formula & space group & case & functional & result \\
\hline
monoclinic HfO2 & P21/c & F on O's site next to interstitial H, charge 0, at a 3-fold site of O, C1 symmetry, local vibrational mode: the 2nd highest of 3 & DFT-r2SCAN & proportion of the vibrational mode's kinetic energy localised on the hydrogen of the defect 0.97 \\
cleavage of hydrogen from surface-bound HCHO, with HCO and H both staying adsorbed, on C54-TiSi$_2$(111) terminated by silicon & - & - & RPBE//rev-vdW-DF2 & transition-state energy relative to the adsorbed reactant 1.05 eV; saddle-point energy with respect to the gaseous reactant 0.24 eV \\